DFT results

We ran r2SCAN on r2SCAN+rVV10 geometries on a surface Al atom (bonded to 6 Al, and to Cl of the adsorbate; 0.3 Å above the adsorbate-free surface's top heavy atom) beside the adsorbed product of the step TiCl4 → TiCl3* + Cl* on bare Al(111) surface (coverage = 0.91/nm2) (remark: the product may have lower forms) and found that its Bader atomic charge q(Al) in the electronic ground state is 0.83 e and its Bader charge of Al with the core hole (hole charge included) is -0.41 e. We ran DFT-r2SCAN on vanadium trialuminide in I4/mmm, No. 139 (D0₂₂ phase) and found that its aluminum (Al) Bader charge on the site next to 8 Al and 4 V is -0.04 e. We ran DFT-r2SCAN on substitutional niobium on the hafnium site neighboring substitutional aluminum on the hafnium site in monoclinic hafnium oxide in P2₁/c, No. 14 (charge 0, atom: Al with 6 O at 1.85 to 2.07 Å, part of the defect) and found that its ground-state q_Bader(Al) is 2.52 e. When an Al atom (bonded to 3 H and N, and to O of the surface) of intact adsorbed AlH3(NEtMe2) on hydroxyl-terminated α-Al₂O₃(0001) at a bridging OH coverage of 15.3 nm⁻² (coverage = 0.73/nm2) is calculated with r2SCAN on r2SCAN+rVV10 geometries, the Bader atomic charge q(Al) in the electronic ground state is 2.29 e, the Bader charge of Al with the core hole (hole charge included) is 2.31 e and the core-hole-induced increase in the adsorbate's Bader electron count (overestimates CT) is 0.20.